Q: What does PET-OMat-S (machine-learned potential) give for Sc3Zn2Ga (P-3m1) (biaxial ε_∥ = -1.6%, (0001) plane)?
A: The energy relative to the unstrained cell is 5.974 meV/atom and the mean in-plane stress, positive in tension is -3.270 GPa.

Task: estimate the MACE-MPA-0 (machine-learned potential) result for Pd2CuSn4 (R-3m) (biaxial ε_∥ = +1.6%, (10-10) plane).
Answer: energy relative to the unstrained cell 2.395 meV/atom and mean in-plane stress, positive in tension 1.132 GPa

Q: What does r2SCAN give for ordered Ga0.5Al0.5BSb2 (Pmm2) (biaxial ε_∥ = +2%, (001) plane)?
A: The energy relative to the unstrained cell is 7.386 meV/atom and the mean in-plane stress, positive in tension is 2.461 GPa.

Task: estimate the TM result for Cd4Hg2STe5 (P3m1) (biaxial ε_∥ = -2%, (0001) plane).
Answer: energy relative to the unstrained cell 5.910 meV/atom and mean in-plane stress, positive in tension -1.359 GPa

Q: What does CHGNet 0.3.0 (machine-learned potential) give for NaAgF2 (P21/m) (+2% uniaxial strain along [100])?
A: The energy relative to the unstrained cell is 0.555 meV/atom and the uniaxial stress, positive in tension is 0.662 GPa.

Task: estimate the SevenNet-0 (machine-learned potential) result for ordered In0.25Ga0.5Al0.25Sb0.5As0.5 (Cm) (-3% uniaxial deformation along [001], cell otherwise fixed).
Answer: energy relative to the unstrained cell 6.042 meV/atom and uniaxial stress, positive in tension -2.308 GPa

Task: estimate the vdW-DF2 result for ordered Sb2Se2Te0.5S0.5 (P2/m) (biaxial ε_∥ = -1.5%, (001) plane).
Answer: energy relative to the unstrained cell 3.261 meV/atom and mean in-plane stress, positive in tension -1.091 GPa

Task: estimate the PBEsol result for Mg4TaNbN6 (Cm) (+2.4% biaxial strain in the (100) plane, other dimensions held).
Answer: energy relative to the unstrained cell 11.67 meV/atom and mean in-plane stress, positive in tension 5.709 GPa